First-principles data

Within HSE, Cl on C's site in C (space group Fd-3m) (charge +2, spin 1/2, about C3v symmetry, nucleus: Cl with 4 C at 1.73 to 2.05 Å, part of the defect, 2.05 Å from the atom with the most spin) (remark: the isotropic part lacks core polarization; in a test radical the isotropic part was over 25% off the all-electron value) is found to have a Fermi contact term for ³⁵Cl of 87.0 MHz and a ³⁵Cl dipolar hyperfine constant T (A∥ = a_iso + 2T) of 26.8 MHz.